DFT results

orthorhombic ordered HfSi0.5Ge0.5O4 [Immm, orthorhombic]
functional: PBEsol
ΔH_mix relative to HfSiO4 (Cmmm) and HfGeO4 (Cmmm): 0.672 meV per atom
hole effective mass (harmonic mean over directions): 1.644 m_0